Crystal	Case	Method	Remark	Lower bound on log10 of the ratio of uptake rates, Mo(110) to SiO2, at 550 °C	Upper end of the range of log10(rate on Mo(110) / rate on SiO2) for uptake at 550 °C
clean Mo(110) surface versus an a-SiO2 surface with 4.1 OH groups per nm²	initial uptake of MoOCl4 after the inhibitor aniline (100 Pa; a full layer wherever it stays), precursor pressure of 10 Pa	transition-state theory on r²SCAN+rVV10 (no better than guessing on published processes)	this method missed its lab check on sticking probabilities; first steps on ideal surfaces, not a film's selectivity; one patch of a glass that a learned potential made; the limits are for a further step that takes 1 s or no time; the slab has a lower form; this approach missed its lab check on selectivity; uptake on Mo(110) may be too high	-0.4	2.3